First-principles data

hybrid DFT (HSE06) run on 2H-aluminum nitride, Ge_Al-Zr_Al associate, charge +1, spin 1/2, about Cs symmetry, nucleus: Al with 4 N at 1.85 to 1.90 Å, 3.2 Å from the atom with the most spin, mean of 2 alike (remark: this charge is never the stable one; the isotropic part lacks core polarization) finished: isotropic hyperfine parameter a for ²⁷Al = 11.1 MHz, ²⁷Al anisotropic hyperfine constant b (A∥ = a + 2b) = 1.00 MHz